Crystal, Symmetry, Functional, Result
DyPd2Si2, I4/mmm, r2SCAN, volume per atom 16.9 A^3/atom
BaWF7, P21/m, r2SCAN+U, conduction-band density-of-states effective mass 4.0 m₀; effective DOS Nc (T = 300 K) 2e+20 cm^-3; energy distance to the next-lowest conduction band with the same spin orientation 0.00 eV; opposite-spin CB edge relative to the overall CB minimum 0.63 eV; density-of-states mass md* for holes 18 m₀; valence band effective density of states Nv at 300 K 1.9e+21 cm^-3
C3H9F5OSiTe, P21/c, r2SCAN+rVV10, O 2p electron count per atom (filled states) 5.1; occupied O 2p band centre relative to the VBM -3.31 eV; Te 5s electron count per atom (filled states) 0.7; occupied Te 5s band centre relative to the VBM -11.05 eV; Te 5p electron count per atom (filled states) 1.0; occupied Te 5p band centre relative to the VBM -7.08 eV
Pt2FeGa, P4/mmm, r2SCAN, mean net atomic charge of Pt from Bader analysis -0.78 e; mean net atomic charge of Fe from Bader analysis 0.78 e; mean net atomic charge of Ga from Bader analysis 0.78 e